{"formula": "isolated neutral K–As diatomic system", "case": "spin treatment: unrestricted, state: lowest found", "xc": "scalar-relativistic r2SCAN", "⟨S²⟩ value at R = 1.1 Å": 0.00, "⟨S²⟩ value at R = 1.2 Å": 0.00, "⟨S²⟩ value at R = 1.3 Å": 0.00, "⟨S²⟩ value at R = 1.4 Å": 0.00, "⟨S²⟩ value at R = 1.5 Å": 0.00, "⟨S²⟩ value at R = 1.6 Å": 0.00}
{"formula": "product complex of the gas-phase ligand exchange Rh(acac)(cod) + BH3 → RhH(cod) + BH2OC(CH3)(CHC(CH3)(O))", "case": "singlet; acac: acetylacetonate, cod: 1,5-cyclooctadiene", "xc": "ωB97X-D3(BJ)", "boron–oxygen distance for the bond that the reaction forms [Å]": 1.44, "boron-oxygen bond order from Mayer analysis for the bond that the reaction forms": 1.96}
{"formula": "CH2CCHC(CH2)OH(ads) on PtSi(011) (b < a < c setting) with outermost Si layer", "xc": "rev-vdW-DF2", "remark": "this method missed its lab check", "adsorption energy ΔE_ads (exothermic negative) [eV]": -3.01, "formation energy referenced to gas-phase CH4, H2O and H2 [eV]": 4.75}
{"formula": "amorphous phase of In-Ga-Zn-O with 4:2:3 cation stoichiometry", "case": "In atom (with a share of the trapped electrons; neighbours O at 2.11, 2.18, 2.21 and 2.38 Å; nearest metal Ga at 2.76 Å; 3.03 Å from the defect) at interstitial H (charge -1; as a hydroxyl; nearest metals Zn at 2.7 Å, Ga at 2.7 Å, Zn at 2.7 Å, In at 2.8 Å and In at 3.0 Å)", "xc": "LAK ΔSCF on r2SCAN geometries", "remark": "not checked against measurements; a learned potential made the glass; metals trap two of the electrons, and in HSE06 such forms are almost never as stable as charge +1; includes a lasting rearrangement of the glass; without the cell's charged background, about 0.2 eV higher per unit of positive charge", "In 3d core-level shift (CLS) from the mean In binding energy in the pristine film [eV]": -0.13}
{"formula": "SiCl3N(CH3)2(ads) → N(CH3)2(ads) + SiCl3(ads) on mixed-terminated (Ni/Si) NiSi(111)", "xc": "optB88-vdW//rev-vdW-DF2", "remark": "not checked against measurements", "reaction energy at infinite separation of the adsorbed species [eV]": -1.10}
{"formula": "pristine Ru(0001)", "case": "reaction Hf(NMe2)4 → Hf(NMe2)3* + NMe2* (Hf(NMe2)4 = tetrakis(dimethylamido)hafnium) at a full inhibitor layer of 3-hexyne (bound by hexyne → C6H9* + ½ H2; 3.2 per nm²), less one molecule per cell,, 10 Pa gas pressure, 1.57 nm² cell", "xc": "transition-state theory on optB88-vdW//r2SCAN+rVV10", "remark": "not checked against measurements; from a constrained structure, not a true saddle; the final products' energy is unknown; with estimated vibrations", "base-10 logarithm of the per-site net rate in s⁻¹ at 150 °C, assuming no competing reactions": -22.8, "base-10 logarithm of the per-site net rate in s⁻¹ at 250 °C, assuming no competing reactions": -19.7, "base-10 logarithm of the per-site net rate in s⁻¹ at 350 °C, assuming no competing reactions": -17.6}
{"formula": "clean AlN(0001)-2×2 with Al adatoms", "case": "reaction Al(CH3)3(g) → Al(CH3)2* + CH3* (dissociative adsorption; Al(CH3)2 goes to the Al rest atom and CH3 to the Al adatom) at an adatom and the nearest rest atom (bare Al and bare Al), 1.00 nm² cell", "xc": "rev-vdW-DF2//r2SCAN+rVV10", "remark": "not checked against measurements", "reaction energy ΔE (separated reactants → product) [eV]": -2.40}
{"formula": "gas-phase reaction Si(CH3)3(N(CH3)2) + Si(NH2)(OSiH3)3 → Si(CH3)3(NH2) + Si(OSiH3)3(N(CH3)2)", "case": "second reactant: a molecular model of an amino group on oxide; surface modeled: silicon oxynitride", "xc": "ωB97M-V//ωB97X-D3(BJ)", "remark": "not checked against measurements; part of the path wasn't followed, so the barrier may be higher", "singlet TS enthalpy relative to isolated reactants (T = 298 K) [kJ/mol]": 77.1}
{"formula": "free-standing monolayer 1H-WSe2 with O in place of one Se of the upper face", "case": "81-atom supercell of the sheet", "xc": "HSE06+rVV10 on r2SCAN+rVV10 geometries", "highest filled level relative to the vacuum (upper face) [eV]": -5.61, "lowest empty level relative to the vacuum (upper face) [eV]": -3.57}
{"formula": "Ga-Zn-O in the amorphous phase (Ga:Zn at. ratio 1:2)", "case": "Ga atom (neighbours O at 1.82, 1.86 and 1.99 Å; nearest metal Zn at 3.02 Å; 1.7 Å from the defect) with the most spin in its sphere at an O vacancy (charge +1; the missing O was bonded to 1 Ga and 2 Zn; nearest metals Ga at 1.7 Å, Zn at 2.0 Å, Zn at 2.3 Å, Ga at 3.2 Å and Ga at 3.5 Å)", "xc": "DFT-r2SCAN", "remark": "a learned potential made the glass; this form is never the stable one in HSE06", "atomic s spin population ρ_s in the PAW sphere [electrons]": 0.093, "atomic p spin population (PAW sphere) [electrons]": 0.092, "d-orbital spin population in the atom's PAW sphere [electrons]": 0.006}
{"formula": "CCCCC adsorbed on the Al/Sc-terminated Al3Sc(111) surface", "xc": "optB88-vdW//rev-vdW-DF2", "remark": "the same calculation in rev-vdW-DF2 missed its lab check", "formation energy relative to CH4(g) and H2(g) [eV]": 8.21}
{"formula": "decomposition of chemisorbed or physisorbed AlH2I to surface-bound AlH2 and I on Al/Rh-terminated RhAl(110)", "xc": "rev-vdW-DF2", "remark": "this method missed its lab check; a bond is so stretched that an adsorbate may be little more than its pieces; the barrier may be far too high, as the path may not begin at the reactant's lowest pose; the saddle is mainly another motion than the bond's breaking", "activation energy from the adsorbed reactant [eV]": 0.61}